Q: What does PBE0-D3(BJ) on r²SCAN+rVV10 geometries give for one Kr atom in amorphous Al2O3 (at one cell's lowest site, centred 2.5 Å from the nearest atom of the undisturbed glass, closest contact Kr to O 2.72 Å) (remark: not checked against measurements; a learned potential made the glass; bonds of the glass change)?
A: The solution energy (from the free gas, negative if bound) is 2.14 eV.

Task: estimate the r²SCAN+rVV10 result for one Al atom on free-standing monolayer 1H-MoS₂ with one S vacancy in the top face, under 2% biaxial tensile strain (where it lands from above, in a periodic sheet of 80 atoms).
Answer: highest filled level relative to the vacuum (on the atom's side) -5.90 eV and lowest empty level relative to the vacuum (on the atom's side) -5.08 eV

Task: estimate the r²SCAN-D4//ωB97X-D3(BJ) result for the gas-phase ion-pair formation e⁻ + GaH2(NEtMe) → GaH2⁻ + NEtMe⁺ (rearranged) + e⁻ (remark: not checked against measurements).
Answer: thermochemical threshold energy at 0 K 7.45 eV

Task: estimate the DFT (r2SCAN) result for interstitial hydrogen at the coincidence boundary between NiAl(110) and the Si-terminated (111) surface of 3C-SiC (most stable interstitial site, one solute atom per 1.16 nm², matched at 10:14 surface cells, rotated by 10.9°, SiC strained by 1.4% and -0.6%) (remark: not checked against measurements; an idealized interface, with no sites tried inside the SiC).
Answer: segregation energy from an interstitial site in bulk NiAl (negative if bound) -0.63 eV

Q: What does hybrid DFT (HSE06) give for the H-P pair (Hᵢ–P_Si) in α-quartz silicon(IV) oxide (No. 154) (charge +1, spin 1/2, about C1 symmetry, nucleus: O with 1 P at 1.51 Å and 1 Si at 1.65 Å, 1.51 Å from the atom with the most spin) (remark: this charge is never the stable one)?
A: The isotropic ¹⁷O hyperfine coupling a is -58.7 MHz, the axial ¹⁷O hyperfine coupling b (A∥ = a + 2b) is -18.6 MHz, the quadrupole coupling eQVzz/h of ¹⁷O is -7.44 MHz, the field-gradient asymmetry η is 0.16, the net spin on the atom (in its Voronoi cell) is 0.101 electrons and the net s spin on the atom (in its PAW sphere) is 0.007 electrons.

Q: What does B2GP-PLYP-D3(BJ)//ωB97X-D3(BJ) give for the electron-induced breakup of a free W(C₆H₆) molecule into atomic tungsten, the C₆H₆⁺ cation and 2 outgoing electrons (remark: not checked against measurements; a ground state's spin is unsure)?
A: The thermochemical threshold energy at 0 K is 11.62 eV.

Task: estimate the r²SCAN+rVV10 result for a surface Ru atom (bonded to 3 H and 9 Ru, and to S of the adsorbate; 0.1 Å above the adsorbate-free surface's top heavy atom; one of 3 alike) beside adsorbed atomic S on Ru(0001) with one fcc-bound H atom per top-layer Ru atom (coverage 0.99 per nm²).
Answer: shortest bond length Ru-H 1.82 Å, longest bond length Ru-H 1.91 Å, shortest bond length Ru-Ru 2.69 Å, longest bond length Ru-Ru 2.75 Å and bond length Ru-S (to the adsorbate) 2.30 Å

Q: What does B2GP-PLYP-D3(BJ)//ωB97X-D3(BJ) give for CoOI₂ → CoOI + I (gas phase) (remark: not checked against measurements; a ground state's spin is unsure)?
A: The bond dissociation energy at 0 K is 0.68 eV.

Q: What does DFT-PBEsol give for the polar Pca2₁ phase of Hf₀.₅Zr₀.₅O₂ with 12.5 cat.% Lu and 12.5 cat.% Ta (stress-free, one quasi-random Hf12Zr12Lu4Ta4O64 cell) (remark: not checked against measurements)?
A: The mean optical permittivity is 5.36.

Task: estimate the DFT-PBEsol result for the step along [011] on the Al-ended (100) surface of RuAl (Pm-3m) (unreconstructed, one layer high, from the vicinal (5 -1 1) surface with terraces 10.5 Å wide, third lowest-energy edge termination in PBEsol at midway chemical potentials, whose least coordinated atom is Al with 7 neighbours, with 1 fewer Al atom per period than the crystal and its terraces would have, for the Al atom with 10 neighbours within 3.09 Å).
Answer: outward displacement from the bulk site (normal to the vicinal surface) -0.08 Å and mean change in its bond lengths from the bulk -1.1 %

Task: estimate the r²SCAN+rVV10//rev-vdW-DF2 result for TiI₂* + H* → TiI* + HI* on γ-TiAl(110) (Al termination) (remark: the same calculation in rev-vdW-DF2 missed its lab check; the energy of spin polarization is rev-vdW-DF2's; only an estimate, as no saddle converged; the slab's lower magnetic state isn't used; the top lies below the separated reactants or products).
Answer: activation barrier from the separately adsorbed reactants 2.59 eV

Q: What does DFT (r2SCAN) give for a single Ge atom inserted into an organosilicate glass network (SiCOH) with a 2:3 ratio of methyl groups to Si atoms (charge 0, mean over cells) (remark: the glass is a bond-switching model)?
A: The Bader charge of Ge (at the start of migration) is 1.15 e, the net spin moment (at the start of migration) is 0 μB, the distance from Ge to its nearest atom (at the start of migration) is 1.56 Å and the strain energy of the glass (at the start of migration) is 7.24 eV.

Q: What does RPBE give for a single Mo adatom at an A step (with a square microfacet) of Cu(111) (remark: the same calculation in r2SCAN+rVV10 missed its lab check on metal adatoms; the adatom is metastable, as it's lower once it enters or rearranges the surface)?
A: The adsorption energy at the step's foot, from the free atom (negative if bound) is -2.756 eV.

Task: estimate the rev-vdW-DF2 result for SiMe3(OH) adsorbed on bare cubic TaN(100), distorted (coverage 0.65 per nm², intact) (remark: the thin slab distorts; the surface is metastable, as it has a lower form; at best metastable, as a reacted form is lower in r2SCAN+rVV10).
Answer: shortest bond from adsorbate O to surface Ta 2.23 Å

Q: What does rev-vdW-DF2 give for the reaction CF2* → CF* + F* on Ir(111)?
A: The F-C distance in the transition state (breaking bond) is 1.81 Å, the magnitude of the transition state's imaginary frequency (rigid slab) is 304 cm-1, the net Bader charge on the adsorbate in the transition state is -0.56 e and the zero-point correction to the forward barrier is -0.04 eV.

Q: What does HSE06 (relaxed in HSE06) give for interstitial H in amorphous In-Ga-Zn oxide (In:Ga:Zn = 2:1:1) (mean over samples) (remark: a learned potential made the glass; the activation energy is too high, to judge by measurements)?
A: The long-range migration barrier from the deepest site (charge +1) is 1.36 eV.

Q: What does r²SCAN on rescaled RPBE geometries give for the H interstitial in nickel (No. 225) (ferromagnetic, under 1 bar of H2, if no compound forms) (remark: this functional tends to overestimate metals' moments)?
A: The log10 of the solubility in H atoms per host atom (100 °C) is -5.9, the log10 of the solubility in H atoms per host atom (400 °C) is -4.7 and the log10 of the solubility in H atoms per host atom (800 °C) is -4.1.

Task: estimate the ωB97M-V//ωB97X-D3(BJ) result for the gas-phase dissociation PO(OMe)2⁻ → P(OMe)2⁻ + O (remark: not checked against measurements).
Answer: dissociation energy at 0 K 7.09 eV

Task: estimate the rev-vdW-DF2 result for solid Ni(C12H28NP2STe)2 (C12H28NP2STe has SMILES CC(C)P(=S)(N=P([Te-])(C(C)C)C(C)C)C(C)C) (molecular crystal, space group P-1, 1 formula unit per primitive cell).
Answer: mean Ni-S bond length 2.210 Å, mean Ni-Te bond length 2.509 Å, shortest intermolecular C-H contact 2.67 Å, shortest intermolecular H-H contact 2.22 Å and shortest intermolecular S-H contact 2.96 Å

Task: estimate the DD-PBE0 on HSE06 geometries result for the O-H pair (Oᵢ–Hᵢ) in ordered Hf₀.₅Zr₀.₅O₂ (No. 7) (polar orthorhombic phase, Hf and Zr in alternate (001) planes, charge 0, spin 1/2, about C1 symmetry, nucleus: Zr with 8 O at 2.08 to 2.25 Å, 2.23 Å from the atom with the most spin) (remark: this charge is never the stable one; the isotropic part lacks core polarization).
Answer: axial ⁹¹Zr hyperfine coupling b (A∥ = a + 2b) 0.79 MHz

Q: What does r²SCAN+rVV10 give for pseudomorphic Co on graphene (1 monolayer)?
A: The work function is 4.68 eV, the shortest distance from the first layer to substrate C is 3.40 Å, the Bader charge per atom of the first layer is 0.01 e, the magnitude of the top layer's Hirshfeld spin moment per atom is 1.94 μB and the top layer's d-band centre relative to the Fermi level is -1.55 eV.

Task: estimate the rev-vdW-DF2 result for Al(CH3CH(CH2)CH3)2(N(CH3)2) adsorbed on Al/Sc-terminated Al3Sc(111).
Answer: C-N bond length within the adsorbate 1.48 Å

Task: estimate the r²SCAN with half a core hole result for an O atom (of a hydroxyl; neighbours Ga at 2.04 Å (which has 5 O), In at 2.28 Å (5 O), In at 2.34 Å (6 O); H at 0.979 Å; 0.98 Å from the defect) at interstitial H (charge +1; as a hydroxyl; nearest metals Ga at 2.5 Å, Zn at 2.6 Å, In at 2.7 Å, In at 2.9 Å and In at 3.1 Å) in amorphous In-Ga-Zn-O (In:Ga:Zn = 3:1:1) (1 eV broadening, energy scale calibrated to ZnO's measured peak) (remark: such values missed their lab check; a learned potential made the glass).
Answer: onset of the O K-edge absorption (where the cross-section reaches 0.25 Mb) 533.53 eV, centroid of the O K-edge absorption (over 528 to 548 eV) 539.86 eV, peak energy of the O K-edge absorption (1st of 2 peaks) 536.7 eV and peak energy of the O K-edge absorption (2nd of 2 peaks) 539.4 eV

Q: What does hybrid DFT (HSE06) give for isolated O adatom on an unsupported BiOCl monolayer (remark: the same atoms are lower as another defect; such values missed their lab check)?
A: The transition level above valence band (0/-1) is 1.85 eV, the transition level below conduction band (0/-1) is 1.92 eV, the transition level relative to the vacuum level (0/-1) is -6.33 eV, the transition level above valence band (-1/-2) is 2.26 eV, the transition level below conduction band (-1/-2) is 1.51 eV and the transition level relative to the vacuum level (-1/-2) is -5.92 eV.